| compound | space group | theory | remark | m$_e$* [m_e] |
|---|---|---|---|---|
| LaZnAsO | R$\bar{3}$m, no. 166 | r²SCAN+D3(BJ) | - | 0.23 |
| CuGaSTe | I2$_1$2$_1$2$_1$, no. 24 | HSE06 | - | 0.16 |
| MgPb$_3$Ga$_4$O$_{10}$ | P1, no. 1 | PBEsol | doubtful | 0.96 |
| Li$_2$CdSiTe$_4$ | I$\bar{4}$2m, no. 121 | PBEsol | doubtful | 0.23 |
| HgZnS$_2$ | Cm, no. 8 | PBEsol+U | - | 0.09 |
| HgHfI$_6$ | R$\bar{3}$, no. 148 | LDA | - | 1.01 |
| SrThF6 | Fm-3m | r²SCAN+D3(BJ) | - | 0.67 |
| KNaGe2H6 | Pm | r2SCAN | - | 0.39 |
| CaZn$_3$S$_2$Se$_2$ | Amm2, no. 38 | LDA | - | 0.15 |
| BiSb$_3$STe$_5$ | Pm, no. 6 | r²SCAN+rVV10 | - | 0.11 |
| In2AlGaTe6 | P1 | r2SCAN | doubtful | 0.19 |
| MgAg2SiTe4 | I-42m | SCAN | - | 0.13 |
| chalcopyrite LiGaSe$_2$ | - | LDA | - | 0.23 |
| CdSbO$_2$I | P2$_1$/m, no. 11 | LDA | - | 0.47 |
| Ca$_2$AlIn$_3$O$_8$ | Pm, no. 6 | PBEsol | - | 0.32 |
| AgGeO$_{4}$Sc | I$\bar{4}$, no. 82 | TASK | - | 0.65 |